Calculated properties

Compound, Space group, System, Theory, Remark, Result
Ag6CdHg2Sn3S6Se6, No. 1, -, TPSSh, doubtful: it includes the strain energy of another functional's geometry, mixing energy relative to Ag2HgSnS2Se2 and Ag2CdSnS2Se2 in the P1 structure 0.154 meV per atom
Sr2PdGa3, No. 187, -, PBEsol, -, K_0 50 GPa
Sc9ZrAl2, No. 123, "neutral aluminum-on-scandium antisite (Al_Sc) (site 3 of 4), 24-site supercell, all Δμ = 0 relative to the elemental phases", HSE06, doubtful: it includes the strain energy of another functional's geometry, E_form -0.73 eV
Y2ScN3, P-3m1, "(11-20) surface, 10.0 Å film", r²SCAN, -, VBM depth below vacuum 3.07 eV
Hf2In4Ga, No. 127, -, PBEsol, -, volume per atom 21.6 Å^3/atom
Ca3ZnAl3Ge2, P-62m, "neutral Zn-on-Ge antisite, 27-atom cell, from the pure elements", optB86b-vdW, doubtful: it includes the strain energy of another functional's geometry, E_form 0.97 eV
Ag3Al, No. 12, "(100) surface plane, 10.0 Å thick", LDA, -, work function Φ 4.61 eV
MgZrNi2, No. 38, "(010) surface plane, 10.1 Å thick", r2SCAN+rVV10, -, DOS within ~0.2 eV of E_F 0.724 states/eV per atom